Simulation summary

| crystal | symmetry | method | result | experiment |
|---|---|---|---|---|
| monoclinic calcium peroxide | #15 | r2SCAN meta-GGA | crystallographic density Dx 3.15 g cm⁻³; energy above the lowest-energy combination of other phases -2 meV per atom; atomisation energy per atom 4.75 eV per atom | CaO2 (I4/mmm): density = 3.23 g/cm³ |
| orthorhombic K₂NiSb₂ | #65 | r2SCAN meta-GGA | crystallographic density Dx 4.17 g cm⁻³; energy above the lowest-energy combination of other phases 136 meV per atom; atomisation energy per atom 2.62 eV per atom; DOS(EF) 0.53 per eV per atom | - |
| hexagonal ScBeSi | #194 | r2SCAN meta-GGA | crystallographic density Dx 3.01 g cm⁻³; atomisation energy per atom 4.79 eV per atom; DOS(EF) 0.41 per eV per atom | - |
| monoclinic LiIrF₄ | #14 | r2SCAN+rVV10 | crystallographic density Dx 6.97 g cm⁻³; energy above the lowest-energy combination of other phases 62 meV per atom; atomisation energy per atom 4.22 eV per atom | - |